[r2SCAN] Sc6Se5 in C2/m: second-order elastic constant C46 = 15.0 GPa
[r2SCAN] HfZr₅Zn₆ in No. 65: second-order elastic constant C44 = 79.7 GPa, second-order elastic constant C55 = 79.4 GPa, second-order elastic constant C66 = 29.2 GPa